Calculated properties

The Au–N complex (Au_Si–N_Si) in diamond cubic Si (space group Fd-3m, #227) (total spin moment of 2 μB in the 0 charge state and 1 μB in the -1 charge state) was studied in HSE (remark: the spin is unsure; such barriers missed their lab check, and real ones can be far lower), where its non-radiative electron-capture barrier by Marcus theory, starting from charge state 0 equals 0.10 eV and its activation barrier for capture of a hole at charge -1, Marcus model equals 0.53 eV. A Ni interstitial defect (Ni_i) in baddeleyite-type HfO2 (total spin moment of 1 μB in the +1 charge state and 0 μB in the 0 charge state) was studied in r²SCAN (remark: a lower electronic state was found; other motions may carry the capture; one vibration describes it poorly; the host also self-traps holes; such barriers missed their lab check, and real ones can be far lower), where its activation barrier for capture of a hole at charge 0, Marcus model equals 0.38 eV. Within HSE, C on Al's site next to a vacancy of O in alpha-Al2O3 (space group R-3c) (net spin 0 μB at charge +1 and 1 μB at charge 0, in a metastable form at charge 0) (remark: one charge is never the lowest (negative U); such barriers missed their lab check, and real ones can be far lower) is found to have a non-radiative electron-capture barrier by Marcus theory, starting from charge state +1 of 0.45 eV, a classical barrier for hole capture at charge state 0 (configuration-coordinate diagram) of 1.70 eV and an activation barrier for capture of a hole at charge 0, Marcus model of 1.56 eV. Within HSE, Se at the O position (Se_O) in monoclinic ZrO2 (4-coordinate O site, mean O–Zr bond length 2.21 Å, spin-only moments 0 μB (charge +4) and 1 μB (charge +3), charge +3 in a higher-lying local minimum) (remark: it has rearranged away from the named sites; one charge is never the lowest (negative U); the carrier changes its orbital on the way; such barriers missed their lab check, and real ones can be far lower) is found to have a non-radiative electron-capture barrier by Marcus theory, starting from charge state +4 of 0.03 eV. Within r²SCAN, the B–Mg complex (B_Si–Mg_Si) in 4H-SiC (Si_k–Si_k site pair, M(q = +1) = 2 μ_B, M(q = 0) = 3 μ_B) (remark: the spin is unsure; a lower electronic state was found; one charge would lose its carrier to a band; from an extrapolated curve; such barriers missed their lab check, and real ones can be far lower) is found to have an activation barrier for capture of a hole at charge 0, Marcus model of 0.11 eV. Sn at the As position (Sn_As) in cubic GaAs (total spin moment of 1 μB in the 0 charge state and 0 μB in the -1 charge state) was studied in HSE (remark: from an extrapolated curve; such barriers missed their lab check, and real ones can be far lower), where its non-radiative electron-capture barrier by Marcus theory, starting from charge state 0 equals 1.80 eV, its classical barrier for hole capture at charge state -1 (configuration-coordinate diagram) equals 0.05 eV and its activation barrier for capture of a hole at charge -1, Marcus model equals 0.02 eV. Within HSE, the Fe–H complex (Fe_Ga–H_i) in beta-Ga2O3 (Ga site, CN = 6 (O), d_avg = 2.00 Å, M = 4 μB (q = +2), 5 μB (q = +1)) (remark: the pair isn't bound at some charges; from an extrapolated curve; such barriers missed their lab check, and real ones can be far lower) is found to have a non-radiative electron-capture barrier by Marcus theory, starting from charge state +2 of 1.77 eV. Within DD-r2SCAN, the W–H complex (W_Hf–H_i) in HfZrO4 (space group Pc, #7) (total magnetic moment 1 μB for q = +2 and 2 μB for q = +1, metastable configuration at q = +2) (remark: the pair isn't bound at some charges; the host also self-traps holes; such barriers missed their lab check, and real ones can be far lower) is found to have an activation barrier for capture of a hole at charge +1, Marcus model of 1.55 eV.